| Compound | Symmetry | System | Theory | Remark | Top optical phonon [cm⁻¹] |
|---|---|---|---|---|---|
| RuNi2Cu | P-6m2 | +1% biaxial strain in the (11-20) plane, other dimensions held | PET-OMat-S (machine-learned potential) | without LO-TO splitting | 258 |
| SrCd2Bi2 | P-3m1 | - | LDA | without LO-TO splitting | 125 |